Simulation summary

[r2SCAN+D3(BJ)-ATM] trigonal Nb2W2S7Te (P3m1, no. 156): near-Fermi-level density of states (DOS, window half-width ≈ 0.4 eV) = 0.430 states/eV per atom
[r²SCAN] orthorhombic gallium aluminum antimonide Ga5AlSb6 (Pmm2, no. 25), Pb dopant on an Al site, 1 of 4 replaced (remark: doubtful): substitution energy = 1.3 eV
[r2SCAN+rVV10] tetragonal Mo-Pd-Sn compound MoPd12Sn3 (P4/mmm, no. 123): near-Fermi-level density of states (DOS, window half-width ≈ 0.4 eV) = 0.413 states/eV per atom, near-EF spin polarization = 27.87 %, largest on-site spin moment = 1.105 μ_B
[PBEsol] cubic Sr2NiSbO6 (Fm-3m, no. 225): maximum phonon frequency at Γ (simulation cell) = 717.0 cm⁻¹, ν_VRH = 0.255, longitudinal wave velocity of the polycrystalline aggregate = 6.792 km s⁻¹, shear sound speed (polycrystalline) = 3.894 km s⁻¹, elastic-constant Debye temperature TD = 563.6 K
[r²SCAN] Zn2SnGeN4 (Pmn21): median photon energy of the optical transitions = 6.979 eV
[r²SCAN] hexagonal Ti-Pt-Cu-Al compound Ti2PtCuAl2 (P-6m2, no. 187), (11-20) facet, 6.5 Å thick film: surface energy per unit area = 1.9 J/m2
[HISS] monoclinic La-Ag-Cu compound La8AgCu2 (C2/m, no. 12): near-Fermi-level density of states (DOS, window half-width ≈ 0.4 eV) = 0.795 states/eV per atom
[HSE06] tetragonal Sc-Pt-Cu compound ScPtCu (I4mm, no. 107), (100) facet, 8.4 Å thick film (remark: doubtful: it includes the strain energy of another functional's geometry): surface energy per unit area = 1.7 J/m2
[r2SCAN+rVV10] Sc4Cu2ZnAl (R-3m), (11-20) surface, 9.3 Å film: surface energy per unit area = 1.6 J/m2
[HSE06] rhombohedral SrCO3 (R32, no. 155): calculated electronic band gap = 6.4 eV
[r2SCAN+rVV10] VIr3 (Pm-3m), Pt substituting for Ir, 1 in 24: near-Fermi-level density of states (DOS, window half-width ≈ 0.4 eV) = 0.596 states/eV per atom
[MACE-MPA-0 (machine-learned potential)] tetragonal iron copper selenide FeCu4Se4 (I-42m, no. 121): Voigt–Reuss–Hill shear modulus = 26.07 GPa, Young's modulus (Voigt–Reuss–Hill average) = 67.27 GPa, stiffness matrix element C11 = 74.08 GPa, stiffness matrix element C12 = 41.06 GPa, stiffness matrix element C13 = 42.88 GPa, stiffness matrix element C33 = 79.27 GPa
[TPSS] monoclinic Pb2CdSeTe2 (C2/m, no. 12), (110) facet, 12.5 Å thick film (remark: doubtful: it includes the strain energy of another functional's geometry): surface energy per unit area = 0.2 J/m2
[r²SCAN] InAl7P4As4 (Pm), neutral As-on-P antisite (site 4 of 4), 32-atom cell: average displacement of first-nearest-neighbor atoms away from the defect site = 0.051 Å, displacement d_max of the most displaced host atom = 0.061 Å
[MACE-MPA-0 (machine-learned potential)] Na2IrO4 (C2/m), (001) surface, 15.7 Å film: surface energy per unit area = 0.5 J/m2
[r²SCAN] triclinic SnSi6C4Ge3 (P1, no. 1): unit cell dimension a = 3.479 Å, lattice parameter b = 3.479 Å, length of lattice vector c = 20.61 Å